Calculated properties

Crystal	Case	Functional	Remark	Result
amorphous Al52Ti35Ta13 oxide	-	r2SCAN+rVV10	a learned potential made the glass; this method failed its lab check; its conductivities tend to be low	vibrational thermal conductivity at 600 K in the Allen–Feldman model 1.37 W/m·K
glassy S-Sb-Ge-Si (25 at.% Sb, 17 at.% Ge and 10 at.% Si, balance S)	-	r2SCAN+D3	a learned potential made the glass	formation energy -0.267 eV/atom
glassy Ga2O3	gallium-site tungsten	HSE06	this method missed its lab check; a learned potential made the glass; often inside a band	trap level σ over sites (vertical transition +3 → +2, energies from E_v) 0.10 eV
amorphous Ge28Si15Se34.2Te22.8	-	a learned potential	-	density (d) 4.338 g/cm³; number density 32.394 atoms/nm³; average coordination 2.877